Simulation summary

According to DFT (r2SCAN), FeZr2S4 (No. 8) has a vibrational free energy (298 K) of 4 meV/atom.

According to r2SCAN + SOC, Co5ZnGe3 (No. 193) has an orbital moments (spins along c, Ge) of -0.003 μB and an orbital moments (spins along a, Ge) of -0.001 μB.

According to HSE06 + SOC, RuSbAs (No. 31) has a undoped conductivity over relaxation time (c, 300 K) of 1.2e-06 ×10¹⁸ per Ω m s, a undoped conductivity over relaxation time (c, 600 K) of 0.0057 ×10¹⁸ per Ω m s and a undoped conductivity over relaxation time (c, 900 K) of 0.13 ×10¹⁸ per Ω m s.

At the HSE06 + SOC level, p-type conduction in Zn3Sb4O6F6 (No. 217) shows a highest power factor over relaxation time (300 K) of 15 ×10¹⁰ W/(m K² s), a highest power factor over relaxation time (600 K) of 18 ×10¹⁰ W/(m K² s) and a highest power factor over relaxation time (900 K) of 17 ×10¹⁰ W/(m K² s).

According to DFT (r2SCAN), Ti3Ta (Pmm2) has a Curie Weiss temperature of -48 K.

According to DFT (r2SCAN), the 197Au Mössbauer effect in Sr2Au4Zn2Ga (No. 139) has a quadrupole splitting (Au) of -2.88 mm/s, a field gradient Vzz (Au) of -27.1 ×10²¹ V/m² and a field gradient's asymmetry (Au) of 0.12.

According to DFT (r2SCAN), the 193Ir Mössbauer effect in HfIr2Au (No. 123) has a quadrupole splitting (Ir) of 1.32 mm/s, a field gradient Vzz (Ir) of 8.56 ×10²¹ V/m² and a field gradient's asymmetry (Ir) of 0.14.

According to r2SCAN+rVV10 with HSE06 band edges, Mn on Zn's site in CdZn3Se4 (P-4m2) (site 2f at 0.5 0.5 0.26, in the growth that favours it most) has a formation energy with Fermi level in mid gap of 0.11 eV.